| formula | case | method | remark | result |
|---|---|---|---|---|
| amorphous phase of GeS2 | one CH4 molecule, diffusion bottleneck in a single cell, its center 2.3 Å from the closest atom of the guest-free glass, closest contact d(H–S) = 2.63 Å | PBE0-D3(BJ) on r2SCAN+rVV10 geometries | not checked against measurements; a learned potential made the glass; the top is approximate, as no saddle converged | permeation activation energy EP (maximum along the most favorable pathway through the glass, measured from the free gas) 0.36 eV; percolation barrier for diffusion through the glass, measured from the deepest site 0.71 eV |
| amorphous CaMgSi2O6 | one Ar atom, at one cell's bottleneck, in a ring of 1 Ca, 2 Mg, 3 Si and 6 O atoms, centred 1.97 Å from the nearest atom of the undisturbed glass, closest contact Ar to O 2.52 Å | rev-vdW-DF2 on r2SCAN+rVV10 geometries | not checked against measurements; a learned potential made the glass; bonds of the glass change | permeation activation energy EP (maximum along the most favorable pathway through the glass, measured from the free gas) 2.45 eV; percolation barrier for diffusion through the glass, measured from the deepest site 2.52 eV |
| amorphous phase of TiSi2O6 | one CO molecule, at one cell's bottleneck, in a ring of 2 Ti, 4 Si and 6 O atoms, centred 1.91 Å from the nearest atom of the undisturbed glass, closest contact O to O 2.55 Å | PBE0-D3(BJ) on r2SCAN+rVV10 geometries | not checked against measurements; a learned potential made the glass | permeation activation energy EP (maximum along the most favorable pathway through the glass, measured from the free gas) 1.02 eV |
| amorphous Ga2O3 | one Ne atom | r2SCAN+rVV10 | not checked against measurements; a learned potential made the glass; in some cells the barrier is only a lower bound for its path, or one of the path's saddles is unconfirmed, so the barrier may be too low, or a lower path may be missing | median activation energy of permeability for 5 model cells (peak of the lowest-barrier path across the glass, gas-phase reference) 2.30 eV; median ZPE-corrected permeation barrier over 5 cells, from the free gas to the highest point of the easiest path through the amorphous network 2.34 eV; median Ea for diffusion (highest transition state on the easiest route through the glass vs. the most stable site, n = 5 cells) 2.29 eV; diffusion activation barrier ED with zero-point vibrational energy (deepest well to the highest point on the easiest path through the amorphous matrix, median for 5 cells) 2.30 eV |
| amorphous phase of Y2O3 | one Ar atom, diffusion bottleneck in a single cell, its center 1.71 Å from the closest atom of the guest-free glass, closest contact d(Ar–O) = 2.61 Å | rev-vdW-DF2 on r2SCAN+rVV10 geometries | not checked against measurements; a learned potential made the glass; bonds of the glass change; a lower path may be missing | permeation activation energy EP (maximum along the most favorable pathway through the glass, measured from the free gas) 4.10 eV; percolation barrier for diffusion through the glass, measured from the deepest site 2.65 eV |
| amorphous phase of InGaZnO4 | one Ar atom, diffusion bottleneck in a single cell, its center 0.75 Å from the closest atom of the guest-free glass, closest contact d(Ar–In) = 2.70 Å | PBE0-D3(BJ) on r2SCAN+rVV10 geometries | not checked against measurements; a learned potential made the glass; bonds of the glass change; the gas only turns or shifts at the saddle; a lower path may be missing | permeation activation energy EP (maximum along the most favorable pathway through the glass, measured from the free gas) 4.67 eV; percolation barrier for diffusion through the glass, measured from the deepest site 2.97 eV |
| borosilicate glass with four B to 15 Si (modelled as Si30B8O72) | one triplet O2 molecule, at one cell's bottleneck, in a ring of 8 Si and 8 O atoms, centred 1.98 Å from the nearest atom of the undisturbed glass, closest contact O to B 2.60 Å | rev-vdW-DF2 on r2SCAN+rVV10 geometries | not checked against measurements; the glass is a bond-switching model; the search can miss sites where the gas takes an electron or reacts | permeation activation energy EP (maximum along the most favorable pathway through the glass, measured from the free gas) 0.65 eV; percolation barrier for diffusion through the glass, measured from the deepest site 0.93 eV |
| amorphous phase of GeSe2 | one NH3 molecule, diffusion bottleneck in a single cell, its center 2.56 Å from the closest atom of the guest-free glass, closest contact d(H–Se) = 2.45 Å | rev-vdW-DF2 on r2SCAN+rVV10 geometries | not checked against measurements; a learned potential made the glass; a lower path may be missing | permeation activation energy EP (maximum along the most favorable pathway through the glass, measured from the free gas) 0.17 eV; percolation barrier for diffusion through the glass, measured from the deepest site 0.57 eV |
| amorphous phase of ZrSiO4 | one N2 molecule, at one cell's bottleneck, in a ring of 1 Zr, 6 Si and 7 O atoms, centred 1.69 Å from the nearest atom of the undisturbed glass, closest contact N to O 2.46 Å | r2SCAN on r2SCAN+rVV10 geometries | not checked against measurements; a learned potential made the glass | permeation activation energy EP (maximum along the most favorable pathway through the glass, measured from the free gas) 2.29 eV; percolation barrier for diffusion through the glass, measured from the deepest site 2.20 eV |
| amorphous Al2SiO5 | one Kr atom | rev-vdW-DF2 on r2SCAN+rVV10 geometries | not checked against measurements; a learned potential made the glass; in some cells one of the path's saddles is unconfirmed, so the barrier may be too low | median activation energy of permeability for 5 model cells (peak of the lowest-barrier path across the glass, gas-phase reference) 3.74 eV |
| silicon-rich a-SiN:H ([H] = 13 at.%, cell composition Si52N56H16) | one Ar atom, at one cell's bottleneck, in a ring of 8 Si and 5 N atoms, centred 1.39 Å from the nearest atom of the undisturbed glass, closest contact Ar to H 2.13 Å | r2SCAN+rVV10 | not checked against measurements; the glass is a bond-switching model | permeation activation energy EP (maximum along the most favorable pathway through the glass, measured from the free gas) 3.33 eV; percolation barrier for diffusion through the glass, measured from the deepest site 3.36 eV; ΔE_ZPE for the barrier to permeation 0.03 eV |
| amorphous phase of MgAl2O4 | one Ar atom | PBE0-D3(BJ) on r2SCAN+rVV10 geometries | not checked against measurements; a learned potential made the glass; in some cells a lower path may be missing | median activation energy of permeability for 5 model cells (peak of the lowest-barrier path across the glass, gas-phase reference) 4.42 eV; median Ea for diffusion (highest transition state on the easiest route through the glass vs. the most stable site, n = 5 cells) 3.36 eV |
| amorphous phase of Y2Si2O7 | one Ar atom, at one cell's bottleneck, in a ring of 2 Y, 3 Si and 5 O atoms, centred 1.68 Å from the nearest atom of the undisturbed glass, closest contact Ar to O 2.43 Å | rev-vdW-DF2 on r2SCAN+rVV10 geometries | not checked against measurements; a learned potential made the glass | permeation activation energy EP (maximum along the most favorable pathway through the glass, measured from the free gas) 3.12 eV; percolation barrier for diffusion through the glass, measured from the deepest site 2.54 eV |
| amorphous phase of LaAlO3 | one H2 molecule | PBE0-D3(BJ) on r2SCAN+rVV10 geometries | not checked against measurements; a learned potential made the glass; for the intact gas, which may also react with the glass; in some cells the gas reacts beyond the saddle, or a lower path may be missing | median activation energy of permeability for 5 model cells (peak of the lowest-barrier path across the glass, gas-phase reference) 1.22 eV |
| amorphous GeO2 | one HF molecule, at one cell's bottleneck, centred 3.02 Å from the nearest atom of the undisturbed glass, closest contact H to O 2.35 Å | r2SCAN on r2SCAN+rVV10 geometries | not checked against measurements; a learned potential made the glass; a lower path may be missing | permeation activation energy EP (maximum along the most favorable pathway through the glass, measured from the free gas) -0.18 eV; percolation barrier for diffusion through the glass, measured from the deepest site 0.39 eV |
| amorphous SiO2 structure of typical density obtained via bond-switching moves | one HCl molecule, diffusion bottleneck in a single cell, its center 2.49 Å from the closest atom of the guest-free glass, closest contact d(H–O) = 2.55 Å | r2SCAN on r2SCAN+rVV10 geometries | not checked against measurements; the glass is a bond-switching model; the gas only turns or shifts at the saddle; the top is approximate, as no saddle converged | permeation activation energy EP (maximum along the most favorable pathway through the glass, measured from the free gas) 0.67 eV; percolation barrier for diffusion through the glass, measured from the deepest site 0.87 eV |